Simulation summary

Task: estimate the HSE06 result for antiperovskite Ba3SnO (remark: doubtful: it includes the strain energy of another functional's geometry).
Answer: E_f -1.52 eV/atom

Q: What does PBEsol give for sodium lanthanum lithium chloride (NaLaLi2Cl6) (R3)?
A: The E_f is -2.07 eV/atom.

Task: estimate the RPA@r²SCAN result for yttrium zirconium nitride (YZr2N3) (I4/mmm).
Answer: E_f -1.85 eV/atom

Q: What does MACE-MPA-0 (machine-learned potential) give for the Ta-Fe compound Ta5Fe (Cmmm)?
A: The E_f is 0.01 eV/atom.

Q: What does PBEsol give for LaBi2O4I (P4/mmm)?
A: The E_f is -1.99 eV/atom.

Q: What does revTPSS give for Sc2Te3 (P21/m) (remark: doubtful: it includes the strain energy of another functional's geometry)?
A: The E_f is -1.28 eV/atom.

Q: What does HSE06 give for the Ag-Cu-Ga compound AgCu2Ga (P4/mmm) (remark: doubtful: it relaxed to a cell whose proportions differ from the given one's by over 8%)?
A: The E_f is -0.04 eV/atom.

Task: estimate the PBEsol result for the Ir-Cu-Al compound IrCu2Al4 (Cmmm).
Answer: E_f -0.48 eV/atom

Task: estimate the HSE06+D3(BJ) result for GaAlTeS2 (Cmc21).
Answer: E_f -0.83 eV/atom

Task: estimate the HSE06 result for the Fe-Ir-Ga compound Fe3Ir4Ga (P4/mmm).
Answer: E_f -0.46 eV/atom

Q: What does r²SCAN+D3(BJ)-ATM give for the Mg-Sn compound MgSn2 (C2/m)?
A: The E_f is 0.05 eV/atom.

Q: What does r2SCAN give for ordered Be2ZnS1.5Se1.5 (P3m1)?
A: The E_f is -0.97 eV/atom.

Task: estimate the RPA@r²SCAN result for the V-W compound VW3 (Fm-3m).
Answer: E_f -0.07 eV/atom

Q: What does PET-MAD-S 1.6 (machine-learned potential) give for MgRu2ZnGa2 (P-3m1)?
A: The E_f is -0.25 eV/atom.

Task: estimate the r2SCAN result for the Y-Zr compound YZr3 (P-6m2).
Answer: E_f 0.07 eV/atom

Task: estimate the HSE06 result for ordered Al0.5Ga0.5Co (Fm-3m).
Answer: E_f -0.27 eV/atom

Q: What does PBEsol give for ordered CuGa2AsSe0.5S1.5 (C2)?
A: The E_f is -0.46 eV/atom.

Q: What does r²SCAN+D3(BJ)-ATM give for calcium gallium oxide (Ca3Ga2O6) (I4/mmm)?
A: The E_f is -2.73 eV/atom.

Task: estimate the PBEsol result for the Ag-Cu compound Ag3Cu2 (C2/m).
Answer: E_f 0.10 eV/atom

Q: What does HSE06 give for TiZnRhGa (I-4m2)?
A: The E_f is -0.64 eV/atom.

Task: estimate the LDA result for MgPdInSn (P3m1).
Answer: E_f -0.36 eV/atom

Task: estimate the HSE06 result for LaHfRh2 (P4/mmm).
Answer: E_f -0.91 eV/atom

Task: estimate the PET-MAD-S 1.6 (machine-learned potential) result for In2B2PSb3 (P3m1).
Answer: E_f 0.19 eV/atom

Q: What does PBEsol+D3 give for MgZnSe2 (R3m) (remark: doubtful: it includes the strain energy of another functional's geometry)?
A: The E_f is -0.91 eV/atom.